DFT results

| formula | theory | remark | energy relative to the Pm-3m phase [meV/atom] |
|---|---|---|---|
| YAH (yttrium orthoaluminate) | TPSS | doubtful: it includes the strain energy of another functional's geometry | 5.76 |